Calculations on an isolated slab with 5 metal-atom layers built from bulk ferroelectric Pca21 HfO2 in the (101) orientation (polar axis c, bare) with r²SCAN+rVV10 (remark: not checked against measurements; includes the effect of the field from its faces' net charge; it may have no barrier to the lower form; only metastable) yield an excess normal force per unit width per face along the 5.01 Å cell edge (positive in tension) of -2.69 N/m, an excess stress per surface transverse to the 5.01 Å cell edge (positive values tensile) of 2.19 N/m and a magnitude of the shear component of the excess stress per face along the 5.01 Å axis of 0.46 N/m.
With PBEsol, we obtain for B at the Mo(001)/TiN(001) coincidence interface (one solute atom per 0.79 nm², matched at 8:9 surface cells, rotated by 45°, TiN strained by -0.7% and -0.7%) (remark: not checked against measurements; an idealized interface, with no sites tried inside the TiN) a minimum segregation energy over all sites, relative to an interstitial site in bulk Mo (negative if bound) of -2.89 eV.